DFT results

Q: What does r2SCAN give for Sr2Pt4AuGe3 in P-4m2?
A: The ρ is 11.3 g/cm³.

Task: estimate the r2SCAN result for ZrZn₈ in I4/mmm (remark: elastically unstable).
Answer: ρ 7.49 g/cm³

Q: What does r2SCAN give for K₅(CN₂)₃ in Im3̄m?
A: The ρ is 2.08 g/cm³.

Task: estimate the r2SCAN+rVV10 result for Ga₃Se₄ in P4̄3m.
Answer: ρ 4.93 g/cm³

Q: What does r2SCAN give for Gd3Ru in Pnma?
A: The ρ is 8.69 g/cm³.

Q: What does r2SCAN give for RbPO3 in Pnma?
A: The ρ is 3.09 g/cm³.

Q: What does r2SCAN give for Ba2Pt3AuIn4 in P-4m2?
A: The ρ is 10.1 g/cm³.

Task: estimate the r2SCAN+rVV10 result for Ge₃SbSe₆ in P2₁/m.
Answer: ρ 5.35 g/cm³

Task: estimate the r2SCAN result for Sm₅Si₃C in P6₃/mcm.
Answer: ρ 6.53 g/cm³

Task: estimate the r2SCAN result for Ba₂Mg₁₂In₇ in P3̄ (remark: elastically unstable).
Answer: ρ 4.06 g/cm³

Task: estimate the r2SCAN+U+rVV10 result for MgNiF₆ in R3̄m (remark: elastically unstable).
Answer: ρ 3.04 g/cm³

Q: What does r2SCAN give for Sr2CuAu3Zn4 in P-4m2?
A: The ρ is 8.77 g/cm³.

Task: estimate the r2SCAN result for Fe6Zn2Ga in C2/m (remark: elastically unstable).
Answer: ρ 7.98 g/cm³

Task: estimate the r2SCAN result for YScMg₂ in Fm3̄m.
Answer: ρ 2.98 g/cm³

Q: What does r2SCAN give for HPC-Bi₂O₃?
A: The ρ is 10.1 g/cm³.
When Bi2O3 (monoclinic, P21/c) is measured, the density is 9.04 g/cm³.

Q: What does r2SCAN give for Ba₂AgAu₄Sn₃ in P4̄m2?
A: The ρ is 9.82 g/cm³.

Task: estimate the r2SCAN result for Mg₄Zn₂Ga in R3̄m (remark: elastically unstable).
Answer: ρ 3.60 g/cm³

Q: What does r2SCAN+rVV10 give for TiV2Se4S2 in P3m1?
A: The ρ is 4.71 g/cm³.

Task: estimate the r2SCAN+rVV10 result for WMo₂Se₂S₄ in P3m1.
Answer: ρ 6.27 g/cm³

Q: What does r2SCAN give for In₅Sb in P6̄2m?
A: The ρ is 7.17 g/cm³.

Q: What does r2SCAN give for Ba₃GeO₅ in R3m?
A: The ρ is 5.39 g/cm³.
When Ba3GeO5 (tetragonal) is measured, the density is 5.79 g/cm³.

Q: What does r2SCAN+rVV10 give for CH₇F₅N₄Zr in Pnma?
A: The ρ is 2.46 g/cm³.

Q: What does r2SCAN+U give for Bi5V2O12 in C2?
A: The ρ is 8.26 g/cm³.

Task: estimate the r2SCAN result for La₈PdPt₅ in I4̄.
Answer: ρ 9.48 g/cm³